Simulation summary

Nb2V2CoNi (Amm2) / r2SCAN / Bader volume averaged over Nb sites: 15.6 Å³ / Bader volume averaged over V sites: 11.8 Å³ / Bader volume averaged over Co sites: 14.7 Å³ / Bader volume averaged over Ni sites: 13.7 Å³
V5Cr4Ni (P4/mmm) / r2SCAN / Bader volume averaged over V sites: 11.2 Å³ / Bader volume averaged over Cr sites: 13.8 Å³ / Bader volume averaged over Ni sites: 14.6 Å³
La2PtAg3 (Pmm2) / r2SCAN / Bader volume averaged over La sites: 22.7 Å³ / Bader volume averaged over Pt sites: 26.8 Å³ / Bader volume averaged over Ag sites: 24.5 Å³
Al2O3 (Pbcn) / r2SCAN / Bader volume averaged over Al sites: 3.2 Å³ / Bader volume averaged over O sites: 11.7 Å³
Nb5As3 (Pnma) / r2SCAN / Bader volume averaged over Nb sites: 15.6 Å³ / Bader volume averaged over As sites: 19.6 Å³
Ta4MoFe3 (Pmmm) / r2SCAN / Bader volume averaged over Ta sites: 14.9 Å³ / Bader volume averaged over Mo sites: 17.0 Å³ / Bader volume averaged over Fe sites: 14.2 Å³
YZn4 (I4/mmm) / r2SCAN / Bader volume averaged over Y sites: 15.8 Å³ / Bader volume averaged over Zn sites: 17.5 Å³
Sr2Cu3AgAs4 (P-4m2) / r2SCAN / Bader volume averaged over Sr sites: 18.2 Å³ / Bader volume averaged over Cu sites: 14.7 Å³ / Bader volume averaged over Ag sites: 19.4 Å³ / Bader volume averaged over As sites: 23.7 Å³
Na2SrThBr8 (P2/m) / r2SCAN+rVV10 / Bader volume averaged over Na sites: 9.8 Å³ / Bader volume averaged over Sr sites: 19.8 Å³ / Bader volume averaged over Th sites: 21.3 Å³ / Bader volume averaged over Br sites: 43.1 Å³
Sr4InGe3 (Pmm2) / r2SCAN / Bader volume averaged over Sr sites: 22.1 Å³ / Bader volume averaged over In sites: 41.5 Å³ / Bader volume averaged over Ge sites: 38.5 Å³
CaBeB2O5 (P21/c) / r2SCAN / Bader volume averaged over Ca sites: 11.9 Å³ / Bader volume averaged over Be sites: 1.3 Å³ / Bader volume averaged over B sites: 1.3 Å³ / Bader volume averaged over O sites: 13.2 Å³
SrHCl (P4/nmm) / r2SCAN / Bader volume averaged over Sr sites: 18.2 Å³ / Bader volume averaged over H sites: 11.4 Å³ / Bader volume averaged over Cl sites: 29.1 Å³